DFT results

compound, symmetry, functional, density of states within about 0.2 eV of the Fermi level [states/eV per atom]
AuIn2Sn2, C2/m, PBE, 0.438